DFT results

δ-AuSn in P63/mmc, +0.5% uniaxial strain along [11-20]
functional: DFT-r2SCAN
mean distance to the nearest neighbour: 2.838 Å

layered LiNbO2, (11-20) biaxial strain, ε_∥ = +2.4%, ε_⊥ = 0
functional: DFT-r2SCAN
mean distance to the nearest neighbour: 2.144 Å
shortest distance from Nb to its first shell of neighbours: 2.145 Å
longest distance from Nb to its first shell of neighbours: 2.168 Å

monoclinic ordered CaZn0.5Cd1.5GaAl in C2, shear strain of +0.75% between the [001] and [010] directions
functional: DFT-r2SCAN
mean distance to the nearest neighbour: 2.718 Å
shortest distance from Ca to its first shell of neighbours: 3.227 Å
longest distance from Ca to its first shell of neighbours: 3.748 Å

monoclinic CaCdH6Ru in Cm, cell parameters taken from BaRuCdH6
functional: DFT-r2SCAN
mean distance to the nearest neighbour: 1.840 Å
mean distance from the Ca site to its 10 nearest neighbours: 2.576 Å